DFT results

According to r²SCAN+rVV10, PaOICl (R3m) has a magnetization M of 0.25 μ_B/atom.

At the r²SCAN+U level, CuGeO<sub>3</sub> (Pbam) shows a magnetization M of 0.00 μ_B/atom.

According to r²SCAN, Pd<sub>2</sub>Te<sub>2</sub>Y<sub>7</sub> (Imm2) has a magnetization M of 0.09 μ_B/atom.

According to r²SCAN+U, F<sub>6</sub>MgV (C2) has a magnetization M of 0.12 μ_B/atom.

According to r²SCAN+rVV10, KPdNpSe3 (Cmcm) has a magnetization M of 0.00 μ_B/atom.

At the r²SCAN level, Rb3Pt2O4 (Cmcm) shows a magnetization M of 0.00 μ_B/atom.

According to r²SCAN, Co<sub>3</sub>Fe<sub>2</sub>Ir<sub>4</sub> (C2/m) has a magnetization M of 1.40 μ_B/atom.

According to r²SCAN+U+rVV10, (NH<sub>4</sub>)<sub>2</sub>FeF<sub>5</sub>·H<sub>2</sub>O (Pbcn) has a magnetization M of 0.00 μ_B/atom.

At the r²SCAN+U level, CrO<sub>2</sub>Si (P2/c) shows a magnetization M of 0.00 μ_B/atom.

According to r²SCAN+U+rVV10, BaCa<sub>2</sub>Cl<sub>8</sub>Mn (P2/m) has a magnetization M of 0.42 μ_B/atom.

At the r²SCAN level, URu2Zn (P4/mmm) shows a magnetization M of 0.08 μ_B/atom.

At the r²SCAN level, FeSiY (Pnma) shows a magnetization M of 0.00 μ_B/atom.